formula  space group  lab value  functional  remark  formation energy from the elements [eV atom⁻¹]
Ti4CuInC2  P-6m2  -  HSE06  -  -0.64
Cr4Ir3Rh  I4/mmm  -  HSE06  -  0.43
LaRuCuB2  I-4m2  -  PBEsol  -  -0.25
Hf3InN  Cmcm  -  HSE06  -  -0.91
YSc2In3Te6  C2/m  -  SevenNet-0 (machine-learned potential)  -  -0.92
PbSiO4  C222_1  -  LDA  doubtful: it relaxed to a cell whose proportions differ from the given one's by over 8%  -1.90
Ga2Al3Sb5  R3m  -  PBEsol  -  -0.12
IrGaS  Pmn21  -  SOGGA  -  -0.47
SnTe3  P4/mmm  -  MS-PBEl  -  -0.09
W2MoAl  P4_2/mmc  -  PET-OMAD-S (machine-learned potential)  -  -0.11
BaRhAs2  R-3m  -  HSE06  -  -0.91
CsAgSiC  Ama2  -  AM05  doubtful: it relaxed to a cell whose proportions differ from the given one's by over 8%  0.73
LaInSi2  P-3m1  -  r²SCAN+SOC  -  -0.46
Pt3Sb  P63/mmc  -  SevenNet-0 (machine-learned potential)  -  -0.12
SrCaO4  C2  -  RPA@r²SCAN  -  -2.17
NbMoAs2  Imm2  -  PBEsol  -  -0.51
AgAl4Si  R-3m  -  rMS-RPBEl  doubtful: it includes the strain energy of another functional's geometry  0.05
Ta3W2Mo  P4/mmm  -  HSE06  -  -0.12
Mg2AuAg  Fm-3m  -  PBEsol  -  -0.45
KPbIrH6  F-43m  -  LDA  -  -0.28
SrLaAg2Ge2  P-3m1  -  HSE06  -  -0.58
silicon carbide  Pnnm  SiC (β, cubic, F-43m): formation enthalpy = -65.3 kJ/mol (298 K)  r2SCAN  -  0.06
CaRh3SiGe  P-6m2  -  HSE06  -  -1.01
SrMgAuGa  R3m  -  PBEsol  -  -0.44
Hf4S5Te3  Pm  -  HSE06+D3(BJ)  -  -1.53
K2CdTe2  Ibam  -  PBEsol  -  -0.83
V8NiPd  Cmmm  -  PBEsol  -  -0.06
copper zinc germanium selenide  I-4  -  BEEF-vdW  -  -0.37
VCrNi8  P4/m  -  PBEsol  -  -0.11
NiIn2S4  C2/m  -  rVV10  -  -0.53
CdIn2GeO6  R3  -  WC  doubtful: it includes the strain energy of another functional's geometry  -1.54
Sb2O2Se  I4/mmm  -  SCAN  -  -0.91